{"formula": "gaseous BiCl⁻", "case": "doublet, anion of: bismuth monochloride", "xc": "ωB97X-D3(BJ)", "bismuth–chlorine distance [Å]": 2.556}
{"formula": "gaseous BiCl2(OtBu)", "xc": "PBE0-D3(BJ)", "Bi-Cl internuclear separation (center-ligand) [Å]": 2.446, "Bi-O internuclear separation (center-ligand) [Å]": 2.020, "IAO charge on the central Bi [e]": 1.26, "Bader partial charge on the Bi centre [e]": 1.66}